1. pristine tungsten (110) substrate, surface W atom (bonded to 10 W, and to O and Cl of the adsorbate; 0.1 Å above the adsorbate-free surface's top heavy atom) beside intact adsorbed MoO2Cl2, coverage 0.88 × 10¹⁴ cm⁻²: RPBE ΔSCF on r2SCAN+rVV10 geometries (remark: its lab check passed, but had no case like this; partly dissociated, with a bond stretched by over 18%; at best metastable, as a reacted form is lower) EB(W 4f7/2) (EF = 0, calibrated to one experimental line) 31.67 eV, W 4f7/2 binding energy shift relative to the substrate peak 0.28 eV